First-principles data

a Si vacancy near the interface of nitrided SiO2 on the polar faces of 4H-SiC, 3.2 Å into the 4H-SiC from interface 1, the Si face, (0001), of 4H-SiC against nitrided SiO2
functional: HISS
remark: one site in one model; the defect moves or rebonds away from this site; its rebonding leaves an atom further out short of a bond; a broken-symmetry spin state; the same calculation in HSE06 missed its lab check
transition level above valence band of 4H-SiC (+1/0): 2.10 eV